Calculations on a (100) slab of Si₂CSn (Fmm2) (16.5 Å film) with vdW-DF2 yield an electron affinity of 4.2 eV.
Calculations on Lu₂Cu₂In (P4/mbm) with HSE06 (remark: doubtful: it includes the strain energy of another functional's geometry) yield an energy of formation of -0.4 eV per atom.
Calculations on TlTaF₆ (R3̄m) with SevenNet-0 (machine-learned potential) yield a bulk modulus of 20 GPa.
Calculations on a neutral As-on-Ga antisite (site 2 of 3) in Ga3Al5As8 (Pm) (64-atom cell, from the pure elements) with PBEsol yield a defect formation energy of 2.0 eV.
With TM, we obtain for Ag6Sn5 (C2/m) a density of states within about 0.4 eV of the Fermi level of 0.363 states/eV per atom.
With HSE06, we obtain for a (100) slab of ThAu₂Si₂ (I4/mmm) (4.3 Å film) (remark: doubtful: it includes the strain energy of another functional's geometry) a surface energy of 1.2 J/m².
Calculations on Ag4Al (I4/m) with BLYP (remark: doubtful: it includes the strain energy of another functional's geometry) yield an energy of formation of 0.0 eV per atom.
Calculations on Cu substituting for W in scheelite SrWO4 (I41/a) (1 in 8) with HSE06 yield a substitution energy of 13.0 eV.
Calculations on neutral O at an interstitial site in Nb₂Cr (I4/mmm) (27-atom cell, Nb-rich) with HSE06 (remark: doubtful: it includes the strain energy of another functional's geometry) yield a defect formation energy of -2.2 eV.
Calculations on Ba₃Sr₃AgZn₂ (P31m) with HSE06 yield a density of states within about 0.4 eV of the Fermi level of 1.046 states/eV per atom.
With r2SCAN, we obtain for a substitutional Ta impurity at the Zr site (site 1 of 2) in Hf₃Zr₂Se₆Te₄ (P3m1) (1 in 6) a density of states within about 0.4 eV of the Fermi level of 0.252 states/eV per atom.
Calculations on SnGePb₃Si₃ (Cm) with PET-OMAD-S (machine-learned potential) yield an elastic Debye temperature of 186.9 K.
With PBEsol, we obtain for CN₅H₄Cl (Cc) a lattice constant a of 5.530 Å, a lattice constant b of 10.54 Å and a lattice constant c of 9.766 Å.
With r²SCAN+rVV10, we obtain for W3MoS4Te4 (Cm) a mean spacing of the layers of 7.002 Å.
Calculations on SrMoW₅S₈ (P1) with PBEsol yield a density of states within about 0.4 eV of the Fermi level of 0.517 states/eV per atom and an energy of mixing from SrMo6S8 and SrW6S8 in the R-3 structure of -2.921 meV/atom.
With HSE03, we obtain for RhNiP (P6̄2m) a computed band gap of 0.0 eV.